Task: estimate the HSE06 on r2SCAN geometries result for Ce-doped β-Ga₂O₃ (C2/m, 4.17% of Ga sites substituted, 1.6×10²¹ cm⁻³) (neutral dopant in a periodic supercell, site coordinated by 6 O, undoped r2SCAN lattice parameters, Cs site symmetry, without SOC) (remark: not checked against measurements).
Answer: CB velocity ratio (doped/undoped, corrected for zone folding, at the EF expected for 1 e⁻ per dopant) 1, conduction-band spectral weight after unfolding, at the energy one electron per impurity atom would reach 92 %, Ce-derived fraction of the conduction band (CB) at the nominal Fermi level for one electron per impurity 0.6 % and percentage contribution of the replaced atom to the undoped conduction band, at the level it would fill to if each dopant gave one electron 2.1 %

Q: What does ωB97X-D3(BJ) give for an intermediate of the gas-phase ligand exchange NbI5 + AlH(CH3)2 → NbHI4 + Al(CH3)2I (singlet, with both the old and the new bonds)?
A: The entropy relative to the separated reactants at 298 K and 1 bar is -186.0 J/(mol K), the internuclear distance R(Nb–Al) of the additional bond between the two reactant fragments is 3.18 Å, the Mayer bond index of the additional Nb–Al bond joining the two reactants is 0.21 and the total Hirshfeld charge of the reactant 1 fragment is 0.11 e.

Task: estimate the rev-vdW-DF2//r2SCAN+rVV10 result for the removal of one surface atom as GaBr3(g) on restructured amorphous InGaZnO₄ bearing OH groups, of which 5.2 per nm² have been replaced with bromine (simulation cell with a 1.16 nm² cross-section parallel to the surface) (remark: not checked against measurements; a rebuilt layer, which a real surface needn't reach; an upper bound; one patch of a glass that a learned potential made).
Answer: energy required for removal at the least strongly held site found, any ligands being taken from the surface 4.05 eV

Task: estimate the RPBE//r2SCAN+rVV10 result for the reaction Ge2H6(g) → GeH3* + GeH3* (dissociative adsorption) at the two atoms of one dimer (bare Ge and bare Ge) on (001)-(2×1) surface of Si₀.₇₅Ge₀.₂₅ strained to silicon (−1.0%), hydrogen-terminated away from the reaction site (cell cross-section 2.36 nm² parallel to the surface) (remark: r2SCAN+rVV10 missed its lab check on barriers; one random arrangement of the alloy).
Answer: activation barrier from the adsorbed state 0.74 eV, energy of the transition state above the separated reactants 1.00 eV and max(Ej − Ei) over all states i and later states j of the reaction path 1.00 eV

Task: estimate the HSE06 ΔSCF on r2SCAN+rVV10 geometries result for a surface O atom (bonded to H and Si, and to Hf of the adsorbate; donating an H bond to O; level with the adsorbate-free surface's top heavy atom) beside intact adsorbed HfI4 on Si(100)-(2×1) with one OH and one H coadsorbed on each dimer in a non-alternating arrangement along the row (adsorbate coverage of 0.85 per nm²) (remark: its lab check passed, but had no case like this).
Answer: O 1s XPS peak position on a binding-energy scale zeroed at the adsorbate-free surface's vacuum level and calibrated with one measured line 537.42 eV

Q: What does ωB97M-V//r2SCAN+rVV10 give for the reaction Ga(acac)* + F* + Hacac(g) → Ga(acac)2* + HF(g) at the added Ga atom (originally bonded to 6 F) on GaF₃(011̄2) with a single extra GaF₃ formula unit (simulation cell with a 2.01 nm² cross-section parallel to the surface) (remark: not checked against measurements; a state may be metastable)?
A: The reaction energy of the ligand uptake step is -0.88 eV.

Task: estimate the rev-vdW-DF2//r2SCAN+rVV10 result for initially clean monoclinic HfO₂(1̄11) with 6.9 O per nm² each replaced by 2 Cl (simulation cell with a 1.31 nm² cross-section parallel to the surface) (remark: a rebuilt layer, which a real surface needn't reach).
Answer: change in the vacuum level from the unmodified surface, with potentials aligned deep in the slab 1.86 eV

Task: estimate the HISS result for interstitial fluorine in amorphous gallium zinc oxide (Ga:Zn = 2:1) (fluoride site at q = -1, F–Ga bond lengths 2.05 and 2.05 Å, Fermi level at the CBM, referenced to ½F₂) (remark: a learned potential made the glass; not checked against measurements; one site in one model).
Answer: defect formation energy, q = -1 -4.05 eV

Task: estimate the optB86b-vdW on r2SCAN geometries result for a Cu dopant on a Ti site in cubic CTi [#225] (remark: not checked against measurements).
Answer: Cu impurity formation energy, referenced to bulk Cu and bulk Ti 6.38 eV

Q: What does HSE give for W_Se point defect in 1L Janus WSSe (2H), free-standing (remark: such sites, shapes and spins missed their lab check)?
A: The total magnetic moment (spin only) in charge state +2 is 0.0 μ_B, the total magnetic moment (spin only) in charge state +1 is 1 μ_B, the total magnetic moment (spin only) in charge state 0 is 2 μ_B and the total magnetic moment (spin only) in charge state -1 is 3 μ_B.

Task: estimate the r2SCAN+rVV10//rev-vdW-DF2 result for CH₃CH(CH)NCHCH* on NiSi(010) (Ni/Si termination, cell with b < a < c) (remark: the same calculation in rev-vdW-DF2 missed its lab check).
Answer: formation energy w.r.t. CH₄(g) + NH₃(g) + H₂(g) 4.42 eV

Q: What does HSE give for a defect pair of the In vacancy and a H interstitial defect in CuAu-I ordered In₀.₅Ga₀.₅As (ordered alloy, ground-state structure in each charge state) (remark: not checked against measurements)?
A: The defect relaxation volume for q = 0 is -22.5 Å3, the formation energy sensitivity to equibiaxial tensile strain in the (001) plane for the defect with charge 0, ∂E_form/∂ε is 230 meV/%, the min ∂E_form/∂ε for uniaxial stress along tetragonal [100], tension positive, minimum taken over orientations, charge state q = 0 is 23 meV/% and the maximum strain derivative of the defect formation energy over orientations, uniaxial tension along [100] of the tetragonal cell, charge state 0 is 202 meV/%.

Q: What does HSE06 on r2SCAN geometries give for a Ga atom (bonded to 4 O at 1.83 to 1.86 Å) (the higher in coupling of 2 such) in amorphous 1:3:2 indium-gallium-zinc oxide (pristine structure from quench run 2) (remark: such values missed their lab check; a learned potential made the glass)?
A: The ⁷¹Ga C_Q is 20.3 MHz.

Q: What does r2SCAN ΔSCF on HSE06 geometries give for an O atom (bonded to 2 Si at 1.59 to 1.66 Å with an angle of 150°; 3.3 Å from the defect's centre; 1.0 Å into the amorphous SiO2 from the Si/SiO2 interface at the channel's upper face) at a Si dangling bond (backed by three Si) (charge -1; 0.3 Å into the Si from the Si/SiO2 interface at the channel's upper face) in a stack of Al-incorporated HfO₂/SiO₂ on Si(001) (remark: atoms' shifts narrowly missed their lab check; one small model of the interface)?
A: The O 1s binding energy shift with respect to the average peak position within the amorphous SiO₂ on top of the channel without the defect is -1.19 eV.

Q: What does scalar-relativistic r2SCAN give for an isolated pair of neutral Ba and Ir atoms (lowest electronic state found, spin-unrestricted)?
A: The N↑ − N↓ at 0.4 Å separation is 1, the N↑ − N↓ at 0.45 Å separation is 3, the N↑ − N↓ at 0.5 Å separation is 3, the N↑ − N↓ at 0.6 Å separation is 3, the N↑ − N↓ at 0.7 Å separation is 3 and the N↑ − N↓ at 0.8 Å separation is 3.

Task: estimate the RPBE on rescaled r2SCAN geometries result for an isolated 0.75 nm thick (110) slab of cubic CoSi₂ [#225] (thickness 4 ML, temperature 300 K, current direction [11̄0]) (remark: not checked against measurements).
Answer: G_ball/W (ΔEF = -0.2 eV) 6.15 G₀/nm, G_ball/W (ΔEF = -0.1 eV) 6.21 G₀/nm, G_ball/W (ΔEF = +0.1 eV) 7.68 G₀/nm and G_ball/W (ΔEF = +0.2 eV) 6.62 G₀/nm

Q: What does r²SCAN give for a Ga atom (bonded to 5 O at 1.88 to 1.95 Å) in amorphous Ga-Zn oxide (Ga:Zn = 5:1) (defect-free, quenched sample 2) (remark: such values missed their lab check; a learned potential made the glass)?
A: The ⁷¹Ga C_Q is 17.5 MHz and the ηQ is 0.19.

Task: estimate the r2SCAN+rVV10 result for a shorted capacitor of polar (Pca21) Hf0.5Zr0.5O2 (111) between Ru(0001) electrodes (6 cation planes thick, ordered alloy, hcp Ru strained to fit the film, abrupt single-domain model, polarization counted from cubic fluorite, with 1/2 O removed and 1/2 F added for each outermost cation at its top interface, polarized away from the top interface, at the interface that the polarization points away from) (remark: not checked against measurements).
Answer: interfacial F–Ru contact density (F in the film, Ru in the electrode) 2.2 per nm², shortest F(film)–Ru(electrode) distance 2.09 Å, average F(film)–Ru(electrode) contact distance 2.09 Å, interfacial O–Ru contact density (O in the film, Ru in the electrode) 6.6 per nm², shortest O(film)–Ru(electrode) distance 2.10 Å and average O(film)–Ru(electrode) contact distance 2.28 Å

Q: What does PBEsol ΔSCF on r2SCAN+rVV10 geometries give for a surface O atom (bonded to 2 Ga; level with the surface's top heavy atom; one of 8 alike) of bare β-Ga2O3(010) (remark: its lab check passed, but had no case like this; the surface is metastable, as it has a lower form)?
A: The O 1s binding energy (referenced to the vacuum level, calibrated to one measured line) is 535.62 eV and the oxygen 1s core-electron binding energy shift (ΔCEBE) from the same level in the substrate is -0.80 eV.

Task: estimate the HSE result for a defect pair of an As dopant on a Si site and an O dopant on a C site in 4H-CSi (4H polytype, charge +2, spin 1/2, on the hexagonal site of C and the quasi-cubic site of Si, about Cs symmetry, nucleus: Si with 4 C at 1.86 to 1.89 Å, 2.97 Å from the atom with the most spin, mean of 2 alike) (remark: the isotropic part lacks core polarization).
Answer: ²⁹Si A-tensor principal component of least magnitude -26.2 MHz, middle principal silicon-29 HFC value by magnitude -27.0 MHz and ²⁹Si HF tensor principal value Aii (largest in magnitude) -36.5 MHz

Task: estimate the RPBE//rev-vdW-DF2 result for atomic fluorine adsorbed on ruthenium (0001) with SiF preadsorbed at 7.9 per nm² (1.02 nm² of surface per periodic cell) (remark: the same calculation in rev-vdW-DF2 missed its lab check on clean surfaces; the layer has a lower arrangement that the search missed; the search may have missed a lower arrangement of the layer).
Answer: binding energy to the surface (negative if bound) -3.42 eV and change in adsorption energy relative to the clean surface (positive = weaker binding) 0.32 eV

Task: estimate the B2GP-PLYP-D3(BJ)//ωB97X-D3(BJ) result for gaseous W(CO)2(NH3) (name: amminedicarbonyltungsten).
Answer: singlet–triplet electronic energy gap (ES − ET) 0.08 eV

Q: What does r2SCAN+rVV10 give for an N atom (in C11H24N3Zr; bonded to H, 2 C and Zr; donating an H bond to O) of reacted ZrCp(NMe2)3 (turned into C11H24N3Zr (with H from the slab, on O)) on α-cristobalite SiO2(101) with 4.9 single silanols per nm² (coverage 0.61 per nm²) (remark: other products may be lower)?
A: The length of the N–H bond is 1.02 Å, the d_min(N–C) is 1.47 Å, the max. N-C bond distance is 1.48 Å, the length of the N–Zr bond is 2.50 Å, the H···acceptor distance of the hydrogen bond donated to O is 2.22 Å and the height relative to the topmost heavy atom of the surface before adsorption is 1.6 Å.

Q: What does DD-RSH-CAM give for a Ru dopant on a Ca site in fluorite CaF₂ (remark: this charge state isn't settled)?
A: The shortest Ru–F bond length, q = +1 is 2.02 Å, the magnitude of the Ru displacement from its lattice site for defect charge +1 is 0.00 Å, the shortest Ru–F bond length, q = 0 is 2.35 Å, the magnitude of the Ru displacement from its lattice site for defect charge 0 is 0.00 Å, the shortest Ru–F bond length, q = -1 is 2.09 Å and the magnitude of the Ru displacement from its lattice site for defect charge -1 is 1.33 Å.

Q: What does r²SCAN give for an extra O atom in amorphous Ir45Ta55 (in one cell, at the most stable site, with nearby atoms Ta 2.00, Ta 2.04, Ta 2.06, Ta 2.10 Å away, without zero-point energy) (remark: not checked against measurements; a site's energy may be too low, if the glass itself settled; a learned potential made the glass)?
A: The E_sol (most stable site, per atom, vs. triplet O₂ gas) is -3.69 eV.

Task: estimate the r2SCAN+rVV10 result for the reaction Si-C + H2 → Si-H + H-C of one molecule with one Si-C bond in a-SiBCN containing 8 at.% H (Si₂₈B₂₄N₅₄C₈H₁₀ cell) (single typical site: bond length 1.96 Å, Si under attack with 3 N and 1 C neighbors, departing C with 1 B and 3 Si neighbors and angles to the bond of 80°, 108° and 134°) (remark: this method missed its lab check on reaction energies; the glass is a bond-switching model; other bonds change too; this glass's gap and easiest reactions may be those of defects).
Answer: E(product) − E(empty glass) − E(free molecule) 0.67 eV

Task: estimate the PBEsol at r2SCAN's lattice result for a defect pair of a N dopant on an O site and a H interstitial defect in zircon-type HfO₄Si (charge 0, C1 symmetry, local vibrational mode: the 2nd highest of 3, a bend or wag of H across its bond to N) (remark: may lie within the host's longitudinal optical band).
Answer: ω_harm 1108 1/cm

Task: estimate the PBE0-D3(BJ)//ωB97X-D3(BJ) result for the reaction HfCl₃(NH₂)(g) + e⁻ → HfCl₃⁺(g) + NH₂⁻(g) + e⁻ (remark: not checked against measurements).
Answer: reaction threshold energy from thermochemistry at 0 K 11.76 eV

Q: What does r²SCAN give for the 13 O atoms (those within 4 Å of the defect) at an O vacancy holding one H (charge +1; as H on metal; the missing O was bonded to 1 Ga and 2 Zn; nearest metals Ga at 1.8 Å, Zn at 1.9 Å, Zn at 2.3 Å, Zn at 2.6 Å and Ga at 3.3 Å) in amorphous 1:3:6 indium-gallium-zinc oxide (remark: not checked against measurements; a learned potential made the glass; without the cell's charged background, about 0.2 eV higher per unit of positive charge)?
A: The mean O 1s binding energy shift in the initial-state approximation, relative to the same atoms without the defect is 0.21 eV.

Task: estimate the HSE result for a Co interstitial defect in cubic O₃SrTi [#221] (remark: a lower state may be missing; this method missed its lab check on levels).
Answer: PL band width W(300 K) for electron capture by the +3 state 0.68 eV

Q: What does r2SCAN+rVV10 give for HfCl₄ adsorbed on TiN(111) whose next N layer is made up entirely of O, with one H per three O, attached to O (intact molecule, surface coverage 1.08 nm^-2) (remark: not checked against measurements; an idealized termination)?
A: The ΔE_ads (negative means binding) is -1.36 eV.

Task: estimate the ωB97M-V//ωB97X-D3(BJ) result for the reaction SnF₂(OH)₂(g) + e⁻ → SnF₂(OH)⁺(g) + OH⁻(g) + e⁻ (remark: not checked against measurements).
Answer: reaction threshold energy from thermochemistry at 0 K 11.35 eV